Simulation summary

| formula | symmetry | system | method | shortest Ni–P bond length, q = +1 [Å] | magnitude of the Ni displacement from its lattice site for defect charge +1 [Å] | shortest Ni–P bond length, q = 0 [Å] | magnitude of the Ni displacement from its lattice site for defect charge 0 [Å] | shortest Ni–P bond length, q = -1 [Å] | magnitude of the Ni displacement from its lattice site for defect charge -1 [Å] |
|---|---|---|---|---|---|---|---|---|---|
| InAl3P4 | P-43m | Ni on Al's site, an ordered alloy | DD-RSH-CAM | 2.40 | 0.13 | 2.39 | 0.01 | 2.40 | 0.09 |